Compound  Symmetry  System  Functional  Density of states within about 0.4 eV of the Fermi energy [states/eV per atom]
TaW₃S₅Se₃  P3m1  -  BEEF-vdW  0.193
TiPt8  I4/mmm  -  r2SCAN-L  0.838
LaNi₂In  P6₃/mmc  -  r2SCAN+SOC  0.690
Mg₅PdAl  P4/mmm  V_{Al} (q = 0) center, 56-atom supercell  hybrid DFT (HSE06)  0.302
Pt₅Al₃  Pbam  Pd_{Pt} center (next to 5 Al and 7 Pt), site fraction 1/20  DFT (r2SCAN)  0.276
YSc₄  C2/m  Y_{Sc} (q = 0) center, 30-atom supercell  vdW-DF2  1.841
Y₂NO  R3̄m  -  MS-PBEl  0.242
V₂W₅C₂N₅  P3m1  Ti_{W} center (site 3 of 5), doped with 20% titanium  WC  0.445